First-principles data

formula, space group, functional, result
TiWB4, Immm, DFT (r2SCAN), field gradient Vzz (B) 0.31 ×10²¹ V/m²; field gradient's asymmetry (B) 0.81; quadrupole coupling size (B) 0.308 MHz; highest NQR line (B) 0.170 MHz
BaSrZnTe3, Pnma, r2SCAN+rVV10, field gradient Vzz (Ba) -4.25 ×10²¹ V/m²; field gradient's asymmetry (Ba) 0.23; quadrupole coupling size (Ba) 24.3 MHz; highest NQR line (Ba) 12.2 MHz; field gradient Vzz (Sr) -1.57 ×10²¹ V/m²; field gradient's asymmetry (Sr) 0.98